Calculated properties

Calculations on AuCu5Sn2 (space group Pmm2) with HSE12s yield an electronic DOS in a window of about ±0.2 eV centered on the Fermi energy of 0.212 states/eV per atom. Calculations on hcp Ru (space group #194) with DFT-r2SCAN yield an electronic DOS in a window of about ±0.2 eV centered on the Fermi energy of 0.762 states/eV per atom and a mean Fermi speed of 7.066 10⁵ m/s. With optB88-vdW, we obtain for PdTe (space group Fm-3m) (+1% biaxial strain in the (001) plane) an electronic DOS in a window of about ±0.2 eV centered on the Fermi energy of 0.669 states/eV per atom, a mean Fermi speed of 8.983 10⁵ m/s, an E$_{strained}$ − E$_{unstrained}$ of 2.911 meV/atom and a ⟨σ$_∥$⟩ (tension positive) of 1.945 GPa. With MVS, we obtain for Pd2Au3AgIn3 (space group P-62m) (at 10 GPa) an electronic DOS in a window of about ±0.2 eV centered on the Fermi energy of 0.269 states/eV per atom. With AM05, we obtain for Ga$_3$W$_2$ (space group #2) an electronic DOS in a window of about ±0.2 eV centered on the Fermi energy of 0.488 states/eV per atom. Calculations on Al$_5$Ti$_4$Pt (space group #83) with DFT-PBEsol yield an electronic DOS in a window of about ±0.2 eV centered on the Fermi energy of 0.607 states/eV per atom. With DFT-HSE06, we obtain for ordered Ta$_{0.5}$Nb$_{0.5}$C (space group #187) an electronic DOS in a window of about ±0.2 eV centered on the Fermi energy of 0.280 states/eV per atom. Calculations on PdHfZr$_2$Si$_4$ (space group #6) (+3.6% uniaxial strain along [100], other dimensions held) with DFT-r2SCAN yield an electronic DOS in a window of about ±0.2 eV centered on the Fermi energy of 0.501 states/eV per atom, an E$_{strained}$ − E$_{unstrained}$ of 14.89 meV/atom and a stress along the uniaxial loading direction (positive for tension) of 7.229 GPa. Calculations on Rh$_3$Ti$_5$ (space group #229) with DFT-HSE06 yield an electronic DOS in a window of about ±0.2 eV centered on the Fermi energy of 0.911 states/eV per atom, a VRH shear modulus G of 31.64 GPa, a Young's modulus (Voigt–Reuss–Hill average) of 89.90 GPa, a c$_{11}$ of 217.0 GPa, a c$_{12}$ of 174.0 GPa and a c$_{44}$ of 41.05 GPa. With DFT (LDA), we obtain for LaLuCu2Ni2 (space group P-3m1) an electronic DOS in a window of about ±0.2 eV centered on the Fermi energy of 0.620 states/eV per atom. Calculations on CdCuMn$_2$ (space group #216) with DFT-PBEsol yield an electronic DOS in a window of about ±0.2 eV centered on the Fermi energy of 0.848 states/eV per atom, a mean Fermi speed of 2.949 10⁵ m/s, a degree of spin polarisation around E$_F$ of 2.20 % and a maximum site-projected spin moment of 3.382 μB. Calculations on Ti$_3$S$_4$SeTe (space group #156) with GFN1-xTB (tight binding) (remark: doubtful: it relaxed to a cell whose proportions differ from the given one's by over 8%) yield an electronic DOS in a window of about ±0.2 eV centered on the Fermi energy of 1.858 states/eV per atom.